formula  space group  functional  complexity factor with 10²¹ holes per cm³ at 600 K
orthorhombic Tl2PdBr2Cl2  Cmmm  r²SCAN  0.5